{"compound": "CuGd2O14S2Te2", "space_group": "P-1, no. 2", "method": "r2SCAN+U", "NN S–O separation [Å]": 1.46, "NN Te–O separation [Å]": 1.89, "NN Cu–O separation [Å]": 1.94, "NN Gd–O separation [Å]": 2.31}
{"compound": "Cu6FeO8", "space_group": "Fm-3m, no. 225", "method": "r2SCAN+U", "NN Cu–O separation [Å]": 1.89, "NN Fe–O separation [Å]": 2.18}
{"compound": "Br3SmTb", "space_group": "C2/m, no. 12", "method": "r2SCAN+rVV10", "NN Sm–Br separation [Å]": 2.88, "NN Tb–Br separation [Å]": 2.90}
{"compound": "Ag2F4Pd", "space_group": "I4/mmm, no. 139", "method": "r²SCAN", "NN Pd–F separation [Å]": 1.97, "NN Ag–F separation [Å]": 2.58}
{"compound": "Sr2BiScO6", "space_group": "P21/c", "method": "r²SCAN", "NN Bi–O separation [Å]": 2.10, "NN Sc–O separation [Å]": 2.10, "NN Sr–O separation [Å]": 2.52}
{"compound": "Cr4Ge5Sc2", "space_group": "Ibam, no. 72", "method": "r²SCAN", "NN Cr–Ge separation [Å]": 2.49, "NN Sc–Ge separation [Å]": 2.68}
{"compound": "AgO8RbRe2", "space_group": "C2/m, no. 12", "method": "r²SCAN", "NN Re–O separation [Å]": 1.73, "NN Ag–O separation [Å]": 2.42, "NN Rb–O separation [Å]": 2.83}
{"compound": "ClIV", "space_group": "C2/m, no. 12", "method": "r2SCAN+U+rVV10", "NN V–Cl separation [Å]": 2.51, "NN V–I separation [Å]": 2.83}
{"compound": "CuGaNiSc", "space_group": "F-43m, no. 216", "method": "r²SCAN", "NN Ni–Ga separation [Å]": 2.63, "NN Sc–Cu separation [Å]": 2.63, "NN Sc–Ni separation [Å]": 2.63}
{"compound": "AuLa4Zn3", "space_group": "P4/mmm, no. 123", "method": "r²SCAN", "NN La–Zn separation [Å]": 3.23, "NN La–Au separation [Å]": 3.26}
{"compound": "AlSn4", "space_group": "P2/c, no. 13", "method": "r²SCAN", "NN Al–Sn separation [Å]": 2.87}
{"compound": "AsCl6Fr", "space_group": "C2/c, no. 15", "method": "r2SCAN+rVV10", "NN As–Cl separation [Å]": 2.26, "NN Fr–Cl separation [Å]": 3.58}
{"compound": "Te4Y5Zn", "space_group": "I4/m, no. 87", "method": "r2SCAN+rVV10", "NN Y–Zn separation [Å]": 2.83, "NN Y–Te separation [Å]": 3.06}
{"compound": "Ce3S8ScTl4", "space_group": "R-3m, no. 166", "method": "r2SCAN+rVV10", "NN Sc–S separation [Å]": 2.66, "NN Ce–S separation [Å]": 2.83, "NN Tl–S separation [Å]": 3.19}
{"compound": "Ca2In3Ir2Zn", "space_group": "Cm, no. 8", "method": "r²SCAN", "NN Ir–Zn separation [Å]": 2.63, "NN Ir–In separation [Å]": 2.71, "NN Ca–Ir separation [Å]": 2.92}
{"compound": "Br4CuKSr", "space_group": "P21/m, no. 11", "method": "r2SCAN+rVV10", "NN Cu–Br separation [Å]": 2.40, "NN Sr–Br separation [Å]": 3.03, "NN K–Br separation [Å]": 3.21}